First-principles data

According to DFT-PBEsol, a neutral Al-on-Ti antisite (Al_Ti) in hexagonal Ti3Ir2NiAl3 (P-62m, #189) (supercell size: 27 atoms) (remark: doubtful: the average over energy may be far from the value at the Fermi level itself, and can even change the other way) has a density of states within about 0.4 eV of the Fermi energy of 0.499 states/eV per atom.
At the DFT-HSE06 level, B2 RuAl (Pm-3m, #221) shows a density of states within about 0.4 eV of the Fermi energy of 0.589 states/eV per atom.